Computed values

vacancy on an O site in a stack of amorphous HfO2 with TiN(001) electrodes on both sides, site in the amorphous HfO2 film with 3 Hf bonds, 4.3 Å from the electrode's outermost plane at interface 2, 8.6×10¹³ cm⁻²
functional: r²SCAN
remark: one site in one model; not checked against measurements
formation energy at the Fermi energy of the electrode, using the O2 molecule as the chemical potential reference: 6.65 eV
scavenging energy for moving this site's O to an interstitial site inside the electrode (negative = favourable): 8.24 eV
gettering energy of this site's O at pre-existing N vacancies in the electrode (negative = favorable): 2.02 eV
relocation energy of oxygen from this site to the nearest interface (negative if favorable): 1.87 eV

V_O in an W(110)/a-HfO2/W(110) stack with 6.2 extra O atoms per nm², distance to the outermost electrode plane 1.5 Å, interface 1, neighbours: 1 Hf, 2 W, sheet density 8.8×10¹³ cm⁻²
functional: LAK
remark: one site in one model; not checked against measurements
formation energy at the Fermi energy of the electrode, using the O2 molecule as the chemical potential reference: 4.12 eV
scavenging energy for moving this site's O to an interstitial site inside the electrode (negative = favourable): 4.60 eV
relocation energy of oxygen from this site to the nearest interface (negative if favorable): 0.24 eV